{"compound": "a-SiO2 (4.1 OH/nm²)", "system": "reaction O-[C5H13O2Si]* + Ru(EtCp)(dmpd) → O-Ru(EtCp)* + [C5H13O2Si]dmpd (Ru(EtCp)(dmpd) = (2,4-dimethylpentadienyl)(ethylcyclopentadienyl)ruthenium) at a full inhibitor layer of trimethoxy(propyl)silane (bound by Si(nPr)(OMe)3 + H* → SiC5H13O2* + CH4O; 2.8 per nm²), 1.45 nm² supercell", "method": "rev-vdW-DF2//r2SCAN+rVV10", "remark": "not checked against measurements; a structure isn't fully relaxed; from a constrained structure, not a true saddle; one patch of a glass that a learned potential made; the slab has a lower form", "E_TS − E(separated reactants) [eV]": 5.01, "E_TS − E_IS, with the adsorbed state as initial state (IS) [eV]": 5.61}